Calculated properties

PdSi (space group Pnma), MnP-type structure, axes b < a < c, in shear on (010) along [100], other stresses relaxed
functional: r2SCAN
linear-elastic shear modulus: 82 GPa

cadmium sulphide (space group P63mc), B4 structure, fully relaxed (pure) shear in the (10-10)[-12-10] system
functional: r2SCAN
linear-elastic shear modulus: 16.4 GPa

gallium(III) oxide (space group R-3c), corundum phase, relaxed shear deformation on the (0001) plane in the [1-100] direction
functional: r2SCAN
linear-elastic shear modulus: 86 GPa

dimolybdenum carbide (space group Pbcn), isotypic with ζ-Fe2N, a < c < b, shear on (010) toward [001], fully relaxed except for the applied shear
functional: r2SCAN
linear-elastic shear modulus: 150 GPa

titanium aluminide (space group P4/mmm), L10 phase, relaxed shear along [110] on the (001) plane
functional: r2SCAN
linear-elastic shear modulus: 124 GPa

Al3Sc (space group Pm-3m), L12 structure, in shear on (001) along [110], other stresses relaxed
functional: r2SCAN
linear-elastic shear modulus: 87 GPa